Relaxed structures from a DFT study of the reaction Ir(EtCp)(cod)* → Ir(cyclo[CCH2CH2CHCHCH2CH2CH])(EtCp)* + H* on Ir(211) precovered with 1.1 (EtCp) per nm²

They can include metastable forms and reference structures, such as a clean host or a free molecule. Learned potentials proposed many of the starting structures, and made any amorphous part.

A slab (C14H18Ir120), relaxed in rev-vdW-DF2 with the first 60 atoms held:
152
Lattice="13.643 0 0 -2.7286 13.3674 0 0 0 27.5" pbc="T T F"
Ir 6.822 0 6
Ir -0.273 1.337 6
Ir 6.276 2.674 6
Ir -0.819 4.01 6
Ir 5.73 5.347 6
Ir -1.364 6.684 6
Ir 5.184 8.02 6
Ir -1.91 9.357 6
Ir 4.639 10.694 6
Ir -2.456 12.031 6
Ir 2.183 0.446 6.788
Ir 8.732 1.782 6.788
Ir 1.637 3.119 6.788
Ir 8.186 4.456 6.788
Ir 1.091 5.792 6.788
Ir 7.64 7.129 6.788
Ir 0.546 8.466 6.788
Ir 7.094 9.803 6.788
Ir 0 11.139 6.788
Ir 6.549 12.476 6.788
Ir 11.187 0.891 7.575
Ir 4.093 2.228 7.575
Ir 10.642 3.565 7.575
Ir 3.547 4.901 7.575
Ir 10.096 6.238 7.575
Ir 3.002 7.575 7.575
Ir 9.55 8.912 7.575
Ir 2.456 10.248 7.575
Ir 9.004 11.585 7.575
Ir 1.91 12.922 7.575
Ir 0 0 8.363
Ir 6.549 1.337 8.363
Ir -0.546 2.674 8.363
Ir 6.003 4.01 8.363
Ir -1.091 5.347 8.363
Ir 5.457 6.684 8.363
Ir -1.637 8.02 8.363
Ir 4.912 9.357 8.363
Ir -2.183 10.694 8.363
Ir 4.366 12.031 8.363
Ir 9.004 0.446 9.151
Ir 1.91 1.782 9.151
Ir 8.459 3.119 9.151
Ir 1.364 4.456 9.151
Ir 7.913 5.792 9.151
Ir 0.819 7.129 9.151
Ir 7.367 8.466 9.151
Ir 0.273 9.803 9.151
Ir 6.822 11.139 9.151
Ir -0.273 12.476 9.151
Ir 4.366 0.891 9.938
Ir 10.914 2.228 9.938
Ir 3.82 3.565 9.938
Ir 10.369 4.901 9.938
Ir 3.274 6.238 9.938
Ir 9.823 7.575 9.938
Ir 2.729 8.912 9.938
Ir 9.277 10.248 9.938
Ir 2.183 11.585 9.938
Ir 8.732 12.922 9.938
Ir 13.347 1.334 10.719
Ir 6.245 2.671 10.723
Ir 12.803 4.01 10.725
Ir 5.699 5.346 10.72
Ir 12.26 6.68 10.723
Ir 5.155 8.015 10.728
Ir 11.711 9.345 10.724
Ir 4.612 10.69 10.719
Ir 11.162 12.027 10.715
Ir 4.067 13.357 10.713
Ir 2.154 0.445 11.449
Ir 8.695 1.777 11.459
Ir 1.615 3.124 11.457
Ir 8.148 4.447 11.462
Ir 1.068 5.795 11.483
Ir 7.606 7.122 11.454
Ir 0.523 8.446 11.479
Ir 7.063 9.794 11.452
Ir -0.03 11.128 11.45
Ir 6.511 12.467 11.454
Ir 11.188 0.893 12.256
Ir 4.095 2.236 12.299
Ir 10.645 3.565 12.258
Ir 3.552 4.905 12.33
Ir 10.1 6.238 12.262
Ir 3.004 7.577 12.286
Ir 9.556 8.913 12.262
Ir 2.466 10.24 12.273
Ir 9.004 11.585 12.256
Ir 1.906 12.939 12.273
Ir 6.55 1.328 13.096
Ir 13.081 2.67 13.147
Ir 6 4.022 13.108
Ir 12.543 5.344 13.146
Ir 5.468 6.691 13.139
Ir 11.999 8.013 13.143
Ir 4.917 9.357 13.131
Ir 11.442 10.697 13.137
Ir 4.365 12.028 13.145
Ir 10.898 13.361 13.143
Ir 1.847 1.761 13.749
Ir 8.989 0.439 13.782
Ir 8.438 3.11 13.798
Ir 1.333 4.425 13.772
Ir 7.902 5.793 13.788
Ir 7.355 8.465 13.783
Ir 0.217 9.834 13.75
Ir 6.803 11.139 13.782
Ir -0.309 12.47 13.765
Ir 0.77 7.096 13.911
Ir 10.818 2.204 14.503
Ir 10.271 4.882 14.507
Ir 9.725 7.556 14.508
Ir 2.609 8.957 14.543
Ir 9.18 10.232 14.503
Ir 2.069 11.578 14.482
Ir 8.632 12.901 14.503
Ir 4.304 0.84 14.576
Ir 3.746 3.523 14.603
Ir 3.22 6.228 14.558
H 7.409 2.719 15.739
C 1.004 7.133 16.104
C 1.42 8.544 16.341
C 2.24 6.328 16.433
H 5.799 8.55 16.39
C 3.528 1.242 16.55
H 0.038 6.798 16.503
C 4.969 1.121 16.645
C 3.208 2.698 16.556
H 0.699 9.325 16.586
C 5.539 2.446 16.681
C 4.462 3.41 16.667
C 3.345 7.236 16.683
C 2.819 8.604 16.662
C 6.974 2.745 16.795
H 6.993 4.919 16.756
H 5.174 6.123 16.756
H 2.821 0.489 16.899
H 2.25 3.07 16.922
H 2.156 5.352 16.917
H 5.517 0.239 16.975
H 4.576 4.409 17.075
H 3.315 9.434 17.163
H 7.493 1.907 17.291
C 4.68 6.927 17.319
C 7.34 4.095 17.4
C 5.646 8.11 17.389
H 8.432 4.188 17.474
H 6.626 7.775 17.759
H 5.288 8.903 18.062
H 4.494 6.533 18.339
H 6.909 4.224 18.405
